Calculations on a defect pair of a B substitutional on Si and a Si-on-Hf antisite in zircon-type HfSiO4 (in its lowest form at each charge) with DD-r2SCAN (remark: the supercell may bias an open shell's anisotropy; not checked against measurements) yield a lowest principal value of the elastic dipole (positive if it expands the crystal) (charge -2, Fermi level at the valence band top) of -8.8 eV, a middle principal value of the elastic dipole (positive if it expands the crystal) (charge -2, Fermi level at the valence band top) of -3.1 eV and a highest principal value of the elastic dipole (positive if it expands the crystal) (charge -2, Fermi level at the valence band top) of 0.2 eV.
Calculations on Al on Hf's site next to S on O's site in monoclinic HfO2 in P21/c (in its lowest form at each charge) with DD-r2SCAN (remark: not checked against measurements) yield a lowest principal value of the elastic dipole (positive if it expands the crystal) (charge +3, Fermi level at the valence band top) of -7.0 eV, a middle principal value of the elastic dipole (positive if it expands the crystal) (charge +3, Fermi level at the valence band top) of 9.3 eV and a highest principal value of the elastic dipole (positive if it expands the crystal) (charge +3, Fermi level at the valence band top) of 12.3 eV.
With hybrid DFT (HSE06), we obtain for a defect pair of a Hf substitutional on Al and a Ti substitutional on Al in 2H-AlN (in its lowest form at each charge) (remark: not checked against measurements) a lowest principal value of the elastic dipole (positive if it expands the crystal) (charge 0) of 14.2 eV, a middle principal value of the elastic dipole (positive if it expands the crystal) (charge 0) of 17.4 eV and a highest principal value of the elastic dipole (positive if it expands the crystal) (charge 0) of 24.9 eV.
Calculations on a Nb substitutional on Si in 4H-SiC in P6_3mc (in its lowest form at each charge) with DFT (r2SCAN) (remark: not checked against measurements) yield a lowest principal value of the elastic dipole (positive if it expands the crystal) (charge -1, Fermi level at the valence band top) of 9.7 eV, a middle principal value of the elastic dipole (positive if it expands the crystal) (charge -1, Fermi level at the valence band top) of 16.0 eV and a highest principal value of the elastic dipole (positive if it expands the crystal) (charge -1, Fermi level at the valence band top) of 16.0 eV.
With DFT (r2SCAN), we obtain for Ga in an interstitial position in theta-Al2O3 (in the lowest form on its migration path) (remark: a rival form or path lies close; not checked against measurements) a lowest principal value of the elastic dipole (positive if it expands the crystal) (charge +3, Fermi level at the valence band top) of 9.8 eV, a middle principal value of the elastic dipole (positive if it expands the crystal) (charge +3, Fermi level at the valence band top) of 22.0 eV and a highest principal value of the elastic dipole (positive if it expands the crystal) (charge +3, Fermi level at the valence band top) of 24.6 eV.